First-principles data

1. hexagonal La2O3, O_i–Si_La pair, charge +2, spin 1/2, about Cs symmetry, nucleus: La with 8 O at 2.31 to 3.20 Å, 2.59 Å from the atom with the most spin, mean of 2 alike: HSE06 (remark: the isotropic part lacks core polarization) smallest-magnitude principal value of the ¹³⁹La hyperfine tensor 0.27 MHz, intermediate-magnitude principal value of the HFC tensor A(¹³⁹La) -8.11 MHz, principal ¹³⁹La hyperfine coupling of largest magnitude -8.62 MHz
2. surface-fluorinated monoclinic ZrO2(-111) (F coverage: 18.0 atoms/nm²), ligand transfer F* + SiCl3(CH3) → Cl* + SiFCl2(CH3), which hands Cl to a top Zr atom (originally bonded to 5 F and 3 O), cell area 1.33 nm²: transition-state theory on r2SCAN+rVV10 (remark: this method missed its lab check on barriers; a higher saddle may lie on the way; the starting site has a lower form; the surface is metastable, as it has a lower form) common logarithm of the reaction frequency per free site in s⁻¹ at 150 °C, gas supplied at 1 Torr -4.2, common logarithm of the reaction frequency per free site in s⁻¹ at 250 °C, gas supplied at 1 Torr -3.4, common logarithm of the reaction frequency per free site in s⁻¹ at 350 °C, gas supplied at 1 Torr -2.7, log10 of the surface reaction rate constant in s⁻¹ at 150 °C, from the adsorbed state 1.6, log10 of the surface reaction rate constant in s⁻¹ at 250 °C, from the adsorbed state 3.5, log10 of the surface reaction rate constant in s⁻¹ at 350 °C, from the adsorbed state 4.7
3. a shorted capacitor of polar (Pca21) Hf0.5Zr0.5O2 (001) on Ti-ended TiN(111) and under Nb-ended NbN(111), 8 cation planes thick, ordered alloy, rock-salt TiN and rock-salt NbN strained to fit the film, abrupt single-domain model, polarization counted from cubic fluorite, polarized away from the top interface: PBEsol on r2SCAN+rVV10 geometries (remark: the same calculation in HSE06 missed its lab check; an electrode reconstructed; the film became distorted at an interface) electron Schottky barrier height with polarization pointing away from the interface 0.83 eV, electron injection barrier at the electrode to which the polarization points 0.33 eV, p-type Schottky barrier with polarisation pointing away from the interface 3.18 eV, hole barrier height for polarization directed toward the interface 3.69 eV
4. Ge-centred dangling bond with Si₂Ge back-bonds near the SiO2/Si0.25Ge0.75(001) interface with Si0.25Ge0.75 at its own relaxed lattice constant, 0.9 Å into the Si0.25Ge0.75 from interface 1, total charge 0, reaction: Ge• + H2O → Ge-OH + H: HSE06 (remark: one path at one site in one model; the released atom ends up bonded, not free; the products have a lower arrangement; not checked against measurements) formation energy of the final state from the neutral dangling bond and gas-phase H2O 0.64 eV
5. 2H-WSe2, Cr_W: HSE06 (remark: this method missed its lab check on levels) full width at half maximum of the emission band at 300 K for hole capture at charge -1 0.18 eV
6. chlorine-terminated Ge(001)-2×1 surface, reaction PH3(g) + Cl* → PH2* + HCl(g) (exchange with a surface group; the two bonds swap partners) at a surface Ge atom, surface supercell of 2.56 nm²: HSE06-D3(BJ)//r2SCAN+rVV10 (remark: not checked against measurements) activation energy with respect to the adsorbed reactant 0.44 eV, ΔE‡ measured from the infinitely separated reactants 0.25 eV, Ea,rev (from adsorbed products) 0.30 eV, overall activation energy, largest rise from any state to a later one, with desorption included 0.44 eV
7. amorphous In-Ga oxide (In:Ga = 2:1), Ga atom (neighbours O at 1.90, 1.95, 1.97, 2.00, 2.14 and 2.22 Å; nearest metal Ga at 2.89 Å; 2.63 Å from the defect) at interstitial H (charge +1; as a hydroxyl; nearest metals In at 2.6 Å, Ga at 2.6 Å, In at 2.7 Å, In at 2.8 Å and In at 3.5 Å): r2SCAN ΔSCF (remark: not checked against measurements; a learned potential made the glass; without the cell's charged background, about 0.2 eV higher per unit of positive charge) Ga 2p binding energy relative to the average for gallium in the defect-free film 0.19 eV
8. clean (10-10) surface of AlN, C atom (in C4H10Al; bonded to 3 H and C; C-C 1.54 Å) of reacted AlEt3 (split into C4H10Al (on Al and N) and C2H5 (on Al)), adsorption density 1.08 nm⁻²: r2SCAN ΔSCF on r2SCAN+rVV10 geometries (remark: not checked against measurements; other products may be lower) C 1s core-level shift with respect to C bound to 3 H and one C in gas-phase triethylaluminum 0.02 eV, initial-state contribution to the C 1s core-level shift relative to C bonded to 3 H and C in gaseous AlEt3 1.58 eV, final-state part of the C 1s XPS binding-energy shift relative to C bonded to 3 H and C in isolated AlEt3 -1.56 eV